DFT results

- triclinic C3H3N7O3 (#2): r2SCAN+rVV10 N 2p orbital occupancy per atom 3.0, occupied N 2p band center relative to the valence band maximum -5.17 eV
- rhombohedral GaAg6MgBa2 (#166): r²SCAN Ba 5p orbital occupancy per atom 6.0, barium 5p band centre (filled states only, Fermi level at zero) -14.46 eV, Ag 4d orbital occupancy per atom 9.9, silver 4d band centre (filled states only, Fermi level at zero) -5.03 eV, Ga 4s orbital occupancy per atom 1.5, gallium 4s band centre (filled states only, Fermi level at zero) -6.68 eV
- rhombohedral SnMgTe2 (#166): r2SCAN+rVV10 Sn 5s orbital occupancy per atom 1.9, tin 5s band centre (filled states only, Fermi level at zero) -6.61 eV, Sn 5p orbital occupancy per atom 1.8, Te 5s orbital occupancy per atom 1.8, tellurium 5s band centre (filled states only, Fermi level at zero) -11.90 eV, Te 5p orbital occupancy per atom 4.8
- monoclinic ScHoO2Se (#11): r²SCAN Ho 5d orbital occupancy per atom 1.4, occupied Ho 5d band center relative to the valence band maximum -3.63 eV, Sc 3d orbital occupancy per atom 1.3, occupied Sc 3d band center relative to the valence band maximum -3.60 eV, O 2p orbital occupancy per atom 4.9, occupied O 2p band center relative to the valence band maximum -3.67 eV
- Li2Ca3MgSi2N6 (C2/m): r²SCAN Si 3p orbital occupancy per atom 1.1, occupied Si 3p band center relative to the valence band maximum -3.94 eV, N 2p orbital occupancy per atom 4.7, occupied N 2p band center relative to the valence band maximum -2.21 eV
- tetragonal In2AsP (#115): r2SCAN+rVV10 In 5s orbital occupancy per atom 1.0, occupied In 5s band center relative to the valence band maximum -5.97 eV, In 5p orbital occupancy per atom 1.7, As 4s orbital occupancy per atom 1.5, occupied As 4s band center relative to the valence band maximum -10.56 eV, As 4p orbital occupancy per atom 3.8
- cristobalite-type GeO2 (#92): r²SCAN Ge 4s orbital occupancy per atom 0.5, occupied Ge 4s band center relative to the valence band maximum -7.19 eV, Ge 4p orbital occupancy per atom 0.9, occupied Ge 4p band center relative to the valence band maximum -3.75 eV, O 2p orbital occupancy per atom 5.0, occupied O 2p band center relative to the valence band maximum -1.95 eV
- monoclinic AuCo3La3 (#11): r²SCAN Au 5d orbital occupancy per atom 9.6, gold 5d band centre (filled states only, Fermi level at zero) -4.94 eV
- tetragonal Rh2DyB2C (#139): r²SCAN C 2p orbital occupancy per atom 3.4, carbon 2p band centre (filled states only, Fermi level at zero) -4.33 eV
- orthorhombic AgY2S (#63): r²SCAN Y 4d orbital occupancy per atom 2.1, yttrium 4d band centre (filled states only, Fermi level at zero) -2.69 eV, Ag 4d orbital occupancy per atom 9.7, silver 4d band centre (filled states only, Fermi level at zero) -5.52 eV, S 3p orbital occupancy per atom 4.7, sulfur 3p band centre (filled states only, Fermi level at zero) -5.26 eV
- ScTi2Ni9 (P4/mmm): r²SCAN Sc 3d orbital occupancy per atom 2.1, scandium 3d band centre (filled states only, Fermi level at zero) -2.55 eV, Ti 3d orbital occupancy per atom 3.0, titanium 3d band centre (filled states only, Fermi level at zero) -2.70 eV, Ni 3d orbital occupancy per atom 8.9, nickel 3d band centre (filled states only, Fermi level at zero) -1.95 eV
- monoclinic In6La5Ba (#10): r²SCAN Ba 5p orbital occupancy per atom 5.9, barium 5p band centre (filled states only, Fermi level at zero) -13.85 eV, La 5d orbital occupancy per atom 2.2, lanthanum 5d band centre (filled states only, Fermi level at zero) -1.70 eV, La 4f orbital occupancy per atom 0.1, lanthanum 4f band centre (filled states only, Fermi level at zero) -0.93 eV